First-principles data

Compound, Symmetry, Case, Theory, Remark, Result
bare HfO₂(-111) in the monoclinic phase, -, "reaction Hf(NMe2)3* → Hf(NMe2)2* + NMe2* (further dissociation; following Hf(NMe2)4 → Hf(NMe2)3* + NMe2*; the grafted Hf is bonded to three O of the surface), 1.31 nm² cell", ωB97M-V//r2SCAN+rVV10, not checked against measurements, reaction energy ΔE 1.36 eV
an extra Ru atom in amorphous Nb2O5, -, "charge 0, mean over cells", DD-PBE0 on r2SCAN geometries, not checked against measurements; a learned potential made the glass, barrier for 10 Å migration out of its deepest site 2.27 eV
fcc-Ir(111)/bcc-W(110)/fcc-Ir(111) double interface enclosing 7 atomic planes of W, -, "listed from the bottom up, matched at 15:14:15 surface cells, strained by up to 1.8%, each crystal's close-packed rows turned from the last one's by 11° then 11°, the two leads twinned", r2SCAN, an idealized interface, d_interlayer (W/top Ir) 2.29 Å; smallest W–Ir nearest-neighbor distance at the interface with the upper Ir 2.49 Å
amorphous-phase InGaZnO₄, -, "O atom (neighbours Ga at 1.93 Å (which has 4 O), In at 2.16 Å (5 O), In at 2.17 Å (6 O), In at 2.34 Å (6 O); 2.5 Å from the defect) at an O vacancy (charge 0; the missing O was bonded to 3 In and 1 Ga; nearest metals In at 1.8 Å, In at 2.0 Å, In at 2.2 Å, Ga at 2.4 Å and Ga at 3.3 Å)", LAK on r2SCAN geometries, "such values missed their lab check; a learned potential made the glass; the sign means little, as η is near 1", ¹⁷O C_Q 3.08 MHz; electric-field-gradient (EFG) asymmetry η 0.98
first-order saddle point on the gas-phase potential energy surface for MoO₂Br₂ + cyclo[OSiH₂OSiH₂OSiH₂OSiH₂] → MoO₂(OSiH₂OSiH₂OSiH₂OSiH₂Br)Br, -, singlet path; second reactant: a molecular model of a siloxane ring of four Si; surface modeled: silica, ωB97X-D3(BJ), -, length of the breaking Mo–Br bond 2.63 Å; Mayer bond order of the breaking Mo–Br bond 0.60; length of the breaking Si–O bond 1.92 Å; Mayer bond order of the breaking Si–O bond 0.56; Mo···O separation in the nascent bond 2.05 Å; Mayer bond order of the forming Mo-O bond 0.43
α-cristobalite SiO2(101) with 4.9 single silanols per nm², -, "reaction O-Hf(NEtMe)3* + NH3 → O-Hf(NH2)(NEtMe)2* + HNEtMe (co-reactant's ligand exchange; following O-H* + Hf(NEtMe)4 → O-Hf(NEtMe)3* + HNEtMe; the grafted Hf is bonded to one O and one OH of the surface), 1.63 nm² cell", rev-vdW-DF2//r2SCAN+rVV10, r2SCAN+rVV10 missed its lab check on barriers; a barrierless path may exist; a lower path may exist; other bonds change too, activation energy with respect to the adsorbed reactant 1.15 eV; saddle-point energy relative to the separated reactants 0.39 eV; reverse activation energy from the adsorbed products 0.95 eV
"NH3 adsorbed on fluorinated rutile GeO2(110), with 5.6 terminal F and 5.6 bridging F per nm²", -, "coverage 0.93 per nm², intact", r2SCAN+rVV10, -, shortest H···F hydrogen-bond distance (adsorbate N-H donor) 2.19 Å; largest Δr(N–H) upon adsorption -0.001 Å
Si at the Σ3 (112)[1-10] symmetric tilt grain boundary in fcc Cu, -, "substituting for Cu, 1.6 solute atoms per nm²", r2SCAN, -, "smallest distance between an silicon atom and any copper atom 2.40 Å; Bader charge qB of the Si impurity 0.16 e; segregation-induced normal expansion of the grain boundary, relative to the undecorated boundary 0.06 Å"
substitutional Br on the N site (Br_N) in freestanding monolayer h-BN, -, -, dielectric-dependent range-separated hybrid r2SCAN, such values missed their lab check, (+2/+1) double donor level above the valence band 0.79 eV; vacuum-referenced (+2/+1) charge transition level -7.06 eV; (+1/0) donor level above the valence band 1.46 eV; vacuum-referenced (+1/0) charge transition level -6.38 eV; (0/-1) acceptor level above the valence band 6.62 eV; vacuum-referenced (0/-1) charge transition level -1.23 eV
dissociation of adsorbed Rh(cyclo[CH₂CH₂CHCHCH₂CHCHCH]) into Rh* and cyclo[CH₂CH₂CHCHCH₂CHCHCH]* on Rh(211), -, -, r2SCAN+rVV10//rev-vdW-DF2, "the same calculation in rev-vdW-DF2 missed its lab check; the barrier may be too low, as DFT didn't follow the whole path; DFT didn't follow the whole path; the slab's lower magnetic state isn't used", Ea from the adsorbed reactant 0.94 eV
silicon dangling bond backed by two Si and one O near the interface of SiO₂ on Si₀.₇₅Ge₀.₂₅(001) biaxially strained to Si, -, "0.7 Å into the Si0.75Ge0.25 from interface 2, total charge 0, reaction: Si• + H2O → Si-OH + H", HISS, "one path at one site in one model; the released atom ends up bonded, not free; an end point may not be fully relaxed; the path dips below its start; not checked against measurements", reaction energy -1.06 eV
gas-phase reaction RuOF4 → RuF4 + O, -, -, a collision-limit estimate on ωB97M(2)//PBE0-D3(BJ) with Lindemann falloff, not checked against measurements; the products need a change of spin, "log10 of an upper bound on the rate constant in s⁻¹ at 300 °C, in 100 Pa of N₂ -17.0"
gas-phase dissociative electron attachment e⁻ + Si(NH2)(OMe)3 → Si(NH2)(OMe)2 + OCH3⁻, -, -, B2GP-PLYP-D3(BJ)//ωB97X-D3(BJ), not checked against measurements, thermochemical threshold at 0 K 3.77 eV
H-covered In0.5Ga0.5P(001)-2×2, -, "band of the symmetric P-H stretch of PH2 bonded to P (one mode per cell) at the reacting site after the step PH3(g) + H* → PH2* + H2(g) (at a surface P atom; with one H on each dimer), 1.3 nm² cell", rev-vdW-DF2, not checked against measurements; the product may have lower forms, IR intensity per cell with the field normal to the surface 8.6 km/mol
4H-SiC, -, "V_{C}–V_{Si} center, 4H polytype, charge -3, spin 1/2, on the hexagonal site of C and the quasi-cubic site of Si, about Cs symmetry, nucleus: Si with 3 C at 1.90 to 1.95 Å, 3.06 Å from the atom with the most spin, mean of 2 alike", r2SCAN on HSE06 geometries, the isotropic part lacks core polarization, ²⁹Si a_iso -65.3 MHz; anisotropic ²⁹Si hyperfine constant b (A∥ = a + 2b) -10.4 MHz
adsorbate-free Si₀.₅Ge₀.₅(001)-(2×1), -, "reaction GeH4(g) → GeH3* + H* (dissociative adsorption) at the two atoms of one dimer (bare Si and bare Si), 2.46 nm² cell", transition-state theory on HSE06-D3(BJ)//r2SCAN+rVV10, r2SCAN+rVV10 missed its lab check on barriers; one random arrangement of the alloy, log10 k_ads→TS (k in s⁻¹) at 800 °C 10.6; log10 k_ads→TS (k in s⁻¹) at 1000 °C 10.8
amorphous In2O3, -, "O atom (bonded to 3 In; to 4 In without the defect; 3.81 Å from the defect) at an O vacancy (charge 0; the missing O was bonded to 4 In; nearest metals In at 1.6 Å, In at 1.8 Å, In at 2.2 Å, In at 2.5 Å and In at 3.6 Å)", HSE06 on r2SCAN geometries, such values missed their lab check; a learned potential made the glass, ¹⁷O C_Q 4.61 MHz
amorphous phase of In-Ga-Zn-O with 2:1:1 cation stoichiometry, -, "Ga atom (bonded to 5 O; to 4 O without the defect; 2.64 Å from the defect) at interstitial H (charge -1; as a hydroxyl; nearest metals Ga at 2.5 Å, Ga at 2.6 Å, In at 2.8 Å, Ga at 3.1 Å and Ga at 3.1 Å)", HSE06 on r2SCAN geometries, "such values missed their lab check; a learned potential made the glass; it may ionize in a larger cell; metals trap two of the electrons, and in HSE06 such forms are almost never as stable as charge +1; includes a lasting rearrangement of the glass", C_Q (e²qQ/h) of ⁷¹Ga -25.9 MHz
surface step CH₃C(C)C(C)CH₂* + O* → CH₃C(C)C(C)CH* + OH* on the (10-11) face of ruthenium, -, -, optB88-vdW//rev-vdW-DF2, the same calculation in rev-vdW-DF2 missed its lab check, barrier height from the separately adsorbed reactants 1.90 eV
rutile (TiO₂), -, "Cu_{Ti}, with the pure elements as reservoirs", HSE06, a hybrid suits this metal reservoir poorly; not checked against measurements, formation energy ΔEf with the Fermi level at the center of the bandgap 8.38 eV; thermodynamically stable charge state at EF = E_VBM + Eg/2 -2 e; formation energy in the -1 charge state with the Fermi level at the valence band maximum 10.84 eV; formation energy in the -2 charge state with the Fermi level at the valence band maximum 11.78 eV; formation energy in the -3 charge state with the Fermi level at the valence band maximum 14.71 eV
amorphous In-Ga-Zn oxide (In:Ga:Zn = 1:1:2), -, "O atom (bonded to 2 Ga and 1 Zn; 3.88 Å from the defect) at an O vacancy holding two H (charge 0; as two H on metals; the missing O was bonded to 2 In and 2 Zn; nearest metals Zn at 1.8 Å, In at 2.2 Å, In at 2.4 Å, Zn at 3.0 Å and Ga at 3.4 Å)", LAK on r2SCAN geometries, such values missed their lab check; a learned potential made the glass, ¹⁷O C_Q 4.62 MHz
the gas-phase dissociative electron attachment e⁻ + Ta(NtBu)(NEtMe) → Ta(NEtMe) + NtBu⁻, -, -, B2GP-PLYP-D3(BJ)//ωB97X-D3(BJ), not checked against measurements; spin-contaminated, thermochemical threshold at 0 K 6.07 eV
SiO2 on the polar faces of 4H-SiC, -, Si atom (bonded to 4 O at 1.61 to 1.65 Å; 1.5 Å into the amorphous SiO2 from the interface at the C face (000-1) of 4H-SiC) in a stack, PBEsol ΔSCF on HSE06 geometries, atoms' shifts narrowly missed their lab check; one small model of the interface; the frozen core made Si's shifts 12% too large in test molecules; includes this model's interface dipole, "Si 2p core-electron binding energy shift (ΔCEBE), with the 4H-SiC interior average set to zero 2.14 eV; initial-state contribution to the Si 2p core-level shift relative to the mean line inside the 4H-SiC 1.05 eV; final-state (relaxation) component of the Si 2p chemical shift referenced to the mean peak position inside the 4H-SiC 1.09 eV"
MgO, Fm-3m, "interstitial Cu, charge +1", PBEsol (partly with r2SCAN force constants) + T-matrix, "not checked against measurements; the defect's scattering is probably a little low; a weak resonance can come from the cell's size; rough, as an atom is too loosely held to be harmonic", frequency of resonant phonon scattering 1.1 THz